With r2SCAN on HSE06 geometries, we obtain for a C-on-O substitution adjacent to a N-on-O substitution in m-ZrO2 (+2 charge state, spin-1/2, at O sites with 3 and 3 Zr neighbors at average distances of 2.09 and 2.09 Å respectively, near-C1 symmetry) a net unpaired spin on all carbon atoms combined of 0.37 electrons, a net unpaired spin on all nitrogen atoms combined of 0.20 electrons, a net unpaired spin on all oxygen atoms combined of 0.15 electrons and a net unpaired spin on all zirconium atoms combined of 0.28 electrons.
With DFT-HSE06, we obtain for Cl on O's site in amorphous InGaZnO4 of low density (4.75 g/cm³) (at an O site originally bonded to Zn at 1.95 Å, Zn at 2.00 Å, Zn at 2.05 Å, In at 2.06 Å) (remark: a learned potential made the glass; not checked against measurements; one site in one model; includes a lasting rearrangement of the glass) a Fermi level, counted upwards from the conduction band minimum, at which the ion takes two electrons and parts into a neutral O vacancy and a distant ion (charge +1) of 0.09 eV.